We ran r2SCAN+rVV10 on CdAg2SiTe2S2 in C2, No. 5 and found that its computed least direct gap is 1.16 eV.
When In3SiCN3 in Pm, No. 6 is calculated with HSE06, the computed least direct gap is 1.88 eV, the density is 6.41 g/cm³ and the energy above competing phases is 330 meV/atom.
When BaTiN2 in P4/nmm is calculated with HSE06, the computed least direct gap is 2.02 eV, the computed band gap with spin-orbit coupling is 1.79 eV, the density is 5.60 g/cm³ and the energy above competing phases is -123 meV/atom.
We ran HSE06 on AgPbBr3 in Cmcm and found that its computed least direct gap is 2.95 eV.
When SnZnO3 (R3c) is measured, the band gap is 3.4 eV. We ran HSE06 on LiNbO3-type SnZnO3 in R3c, No. 161 and found that its computed least direct gap is 3.20 eV, its computed band gap with spin-orbit coupling is 3.19 eV, its density is 6.87 g/cm³ and its energy above competing phases is 42 meV/atom.
When Sc3Si6N11 in P4bm is calculated with HSE06, the computed least direct gap is 3.87 eV.
When Hf3Lu4O12 in P-1, No. 2 is calculated with HSE06, the computed least direct gap is 6.14 eV and the computed band gap with spin-orbit coupling is 6.12 eV.
When pre-perovskite TiPbO3 is calculated with HSE06, the computed least direct gap is 3.51 eV.
When WCa2O5 in Pnma, No. 62 is calculated with HSE06, the computed least direct gap is 4.27 eV.
We ran HSE06 on Zr7O8N4 in P1 and found that its computed least direct gap is 4.20 eV.
We ran HSE06 on foordite Nb2SnO6 and found that its computed least direct gap is 2.63 eV.
When breyite (CaSiO3) in P-1 is calculated with HSE06, the computed least direct gap is 6.60 eV.
When VZr3Ba2F20 in P1, No. 1 is calculated with HSE06, the computed least direct gap is 3.57 eV.
We ran r2SCANh on BaTe3 in P-42_1m, No. 113 and found that its computed least direct gap is 1.65 eV, its computed band gap with spin-orbit coupling is 1.51 eV, its density is 5.96 g/cm³ and its energy above competing phases is 7 meV/atom.
When AlBi2S4Cl in P2_1/m, No. 11 is calculated with HSE06+D3, the computed least direct gap is 2.25 eV, the computed band gap with spin-orbit coupling is 1.43 eV, the density is 5.06 g/cm³ and the energy above competing phases is 100 meV/atom.
We ran HSE06 on WSc6O12 in R-3, No. 148 and found that its computed least direct gap is 4.93 eV, its computed band gap with spin-orbit coupling is 4.72 eV, its density is 5.00 g/cm³ and its energy above competing phases is 5 meV/atom.